Simulation summary

- 4H-SiC, B–B defect pair (BC–BC), 4H polytype, charge +1, spin 1/2, on the quasi-cubic site of C and the quasi-cubic site of C, about C1 symmetry, nucleus: C with 4 Si at 1.84 to 1.91 Å, 3.12 Å from the atom with the most spin: hybrid DFT (HSE06) (remark: probably depends on the cell's size) ¹³C isotropic hyperfine parameter a_iso 4.75 MHz, ¹³C anisotropic hyperfine parameter b (A∥ = a + 2b) 5.50 MHz, Voronoi atomic spin population ρ 0.044 electrons, s-orbital spin population in the atom's PAW sphere 0.002 electrons, site-projected net spin of p character (PAW sphere) 0.028 electrons